{"compound": "HF-mediated cleavage of the Si–N bond in the Si-rich SiN_x cluster Si(SiH3)2(NH2)–NHSiH3 in aqueous solution", "system": "1 M etchant, 3 more waters treated explicitly, associative channel", "method": "ωB97M-V/SMD//B3LYP-D4", "remark": "this method missed its lab check; no saddle was found, so a constrained structure stands in for it", "electronic energy of the third transition state relative to the separated reactants (Si-N breaks) [kJ/mol]": -54.2}